Computed values

Task: estimate the r2SCAN+U+rVV10 result for K2WCl4F2 [C2/m, #12].
Answer: VB1–VB2 splitting in the spin channel of the VBM 0.56 eV

Q: What does r²SCAN give for SrIrIn4 [Pmma, #51]?
A: The Vzz(Sr) is -4.99 ×10²¹ V/m², the asymmetry parameter η of the Sr EFG tensor is 0.73, the magnitude of CQ(Sr) is 36.8 MHz and the highest nuclear quadrupole resonance frequency of strontium is 5.85 MHz.